Li2HgGeS3Se (P1), P1 order with 50% unlike pairs by hybrid DFT (HSE06) -> E_form -0.79 eV per atom
Nb3Al4 (Immm) by rVV10 (remark: doubtful: it includes the strain energy of another functional's geometry) -> E_form -0.24 eV per atom
CuAgC₈As₆ (Cm) by GAM (remark: doubtful: it includes the strain energy of another functional's geometry) -> E_form 0.70 eV per atom
NbMo₃Se₂Te₆ (P3m1) by hybrid DFT (HSE06) (remark: doubtful: it includes the strain energy of another functional's geometry) -> E_form -0.48 eV per atom
Ga₅Sb₃S (P6₃/mcm) by DFT (r2SCAN) -> E_form 0.07 eV per atom
CdSnZn₂O₄ (Pmm2) by hybrid DFT (HSE06) (remark: doubtful: it includes the strain energy of another functional's geometry) -> E_form -1.03 eV per atom
FePt3Co12 (P4/mmm) by DFT-PBEsol -> E_form -0.02 eV per atom
Ni₃Ge₄ (R3̄m) by optB88-vdW (remark: doubtful: it includes the strain energy of another functional's geometry) -> E_form -0.11 eV per atom
Co₂Ga₃ (P3̄m1) by DFT-PBEsol -> E_form -0.30 eV per atom
Cr₃AgO₈ (C2/m) by DFT (r2SCAN) (remark: doubtful: it includes the strain energy of another functional's geometry) -> E_form -1.68 eV per atom
U₂CoPtPb (Pmc2₁) by DFT (r2SCAN) (remark: doubtful: it includes the strain energy of another functional's geometry) -> E_form -0.34 eV per atom
Cu₃NiTe₄ (P4̄3m) by DFT (LDA) -> E_form -0.01 eV per atom
KNbS₃ (Amm2) by DFT (LDA) -> E_form -1.13 eV per atom
MnFe₃PdNi₃ (Imm2) by SevenNet-l3i5 (machine-learned potential) -> E_form -0.05 eV per atom
Pt₅CuP (P4/mmm) by MS1 -> E_form -0.24 eV per atom
C13H10P4O5 (C2) by r2SCAN+D3(BJ) -> E_form -0.32 eV per atom
AgCuBrI (P3m1) by hybrid DFT (HSE06) -> E_form -0.51 eV per atom
Zr₃GeAs (Cmcm) by DFT (r2SCAN) -> E_form -0.89 eV per atom
BaSeCl (C2/m) by r2SCAN+rVV10 (remark: doubtful: it includes the strain energy of another functional's geometry) -> E_form -2.26 eV per atom
Au4Ga3P3 (P3m1) by DFT-PBEsol -> E_form 0.05 eV per atom
PdAuIn (I4mm) by r2SCAN+rVV10 (remark: doubtful: it includes the strain energy of another functional's geometry) -> E_form -0.36 eV per atom
Pt3Nb2S8 (P-3m1) by rVV10 -> E_form -0.67 eV per atom
HgSn2Zn3O6 (P4mm) by rev-vdW-DF2 -> E_form -1.02 eV per atom
Cu₁₀AlPt (P6̄2m) by revTPSS -> E_form -0.10 eV per atom